Formula, Symmetry, Theory, Remark, ΔE_mix vs. Pnma SnSe and Pnma PbSe [meV atom⁻¹]
monoclinic Sn5Pb3Se8, Cm, rev-vdW-DF2, doubtful: the cell and its end members may not have kept one structure, 13.35